Calculated properties

Calculations on Be1 Hg3 Te4 (I-42m) with r2SCAN+rVV10 and r2SCAN (remark: signs depend on the cell's orientation) yield a piezoelectric coefficient d14 of -9.3 pC/N and a piezoelectric coefficient d36 of 0.0 pC/N.

With r²SCAN, we obtain for Al1 S6 Y3 (Cmc2_1) (remark: signs depend on the cell's orientation) a piezoelectric coefficient d15 of 2.7 pC/N, a piezoelectric coefficient d24 of -0.1 pC/N, a piezoelectric coefficient d31 of -0.4 pC/N, a piezoelectric coefficient d32 of -2.0 pC/N and a piezoelectric coefficient d33 of 1.0 pC/N.

Calculations on rhombohedral CsGeCl3 (R3m) with r2SCAN+rVV10 and r2SCAN (remark: signs depend on the cell's orientation) yield a piezoelectric coefficient d15 of -13.9 pC/N, a piezoelectric coefficient d22 of 3.1 pC/N, a piezoelectric coefficient d31 of -7.0 pC/N and a piezoelectric coefficient d33 of -12.5 pC/N.

With r²SCAN, we obtain for luzonite-type In0.25Ga0.75P (P-43m) (remark: signs depend on the cell's orientation) a piezoelectric coefficient d14 of -1.7 pC/N.

With r2SCAN+rVV10 and r2SCAN, we obtain for Ba1 In2 Te4 (I422) (remark: signs depend on the cell's orientation) a piezoelectric coefficient d14 of 7.2 pC/N.

Calculations on Cu2 Mg1 S2 Se2 Si1 (C2) with r²SCAN (remark: signs depend on the cell's orientation) yield a piezoelectric coefficient d14 of 3.4 pC/N, a piezoelectric coefficient d16 of -4.5 pC/N, a piezoelectric coefficient d21 of -1.4 pC/N, a piezoelectric coefficient d22 of -0.7 pC/N, a piezoelectric coefficient d23 of 2.0 pC/N and a piezoelectric coefficient d25 of 0.7 pC/N.

Calculations on In1 Sb1 Se1 (Cm) with r2SCAN+rVV10 and r2SCAN (remark: signs depend on the cell's orientation) yield a piezoelectric coefficient d11 of -1.3 pC/N, a piezoelectric coefficient d12 of 3.0 pC/N, a piezoelectric coefficient d13 of -1.6 pC/N, a piezoelectric coefficient d15 of -15.6 pC/N, a piezoelectric coefficient d24 of -20.4 pC/N and a piezoelectric coefficient d26 of 1.5 pC/N.

With r2SCAN+rVV10 and r2SCAN, we obtain for Al1 Sr2 Te5 Y1 (Cmc2_1) (remark: signs depend on the cell's orientation) a piezoelectric coefficient d15 of 2.8 pC/N, a piezoelectric coefficient d24 of 0.8 pC/N, a piezoelectric coefficient d31 of 1.3 pC/N, a piezoelectric coefficient d32 of 7.3 pC/N and a piezoelectric coefficient d33 of -5.3 pC/N.

With r2SCAN+rVV10 and r2SCAN, we obtain for Bi4Te3Se3 (Cm) (remark: signs depend on the cell's orientation) a piezoelectric coefficient d11 of 6.7 pC/N, a piezoelectric coefficient d12 of -0.1 pC/N, a piezoelectric coefficient d13 of -1.0 pC/N, a piezoelectric coefficient d15 of 0.6 pC/N, a piezoelectric coefficient d24 of -5.8 pC/N and a piezoelectric coefficient d26 of 10.5 pC/N.

With r²SCAN, we obtain for zinc sulfide (P3m1) (remark: signs depend on the cell's orientation) a piezoelectric coefficient d15 of -2.0 pC/N, a piezoelectric coefficient d22 of -0.8 pC/N, a piezoelectric coefficient d31 of -0.8 pC/N and a piezoelectric coefficient d33 of 1.6 pC/N.

Calculations on Li4Ga3Si3O12Br sodalite with r²SCAN (remark: signs depend on the cell's orientation) yield a piezoelectric coefficient d14 of 4.3 pC/N.

Calculations on ordered Hg0.25Zn0.75S (P-43m) with r²SCAN (remark: signs depend on the cell's orientation) yield a piezoelectric coefficient d14 of 7.7 pC/N.

Calculations on langasite-type Sr3Fe3TaSi2O14 with r2SCAN+U and HSE06 (remark: signs depend on the cell's orientation) yield a piezoelectric coefficient d11 of -7.3 pC/N and a piezoelectric coefficient d14 of -1.7 pC/N.

Calculations on N10 Si7 Sr1 (Pc) with r²SCAN (remark: signs depend on the cell's orientation) yield a piezoelectric coefficient d31 of 1.6 pC/N, a piezoelectric coefficient d32 of 0.9 pC/N, a piezoelectric coefficient d33 of 1.8 pC/N and a piezoelectric coefficient d35 of 4.1 pC/N.

With r2SCAN+rVV10 and r2SCAN, we obtain for Tl3AsSe3 (R3m) (remark: signs depend on the cell's orientation) a piezoelectric coefficient d15 of 29.0 pC/N, a piezoelectric coefficient d22 of -1.4 pC/N, a piezoelectric coefficient d31 of -16.5 pC/N and a piezoelectric coefficient d33 of 43.3 pC/N.

Calculations on BaMnO3 (P63cm) with r2SCAN+U and HSE06 (remark: signs depend on the cell's orientation) yield a piezoelectric coefficient d15 of -2.0 pC/N, a piezoelectric coefficient d31 of -1.5 pC/N and a piezoelectric coefficient d33 of -7.4 pC/N.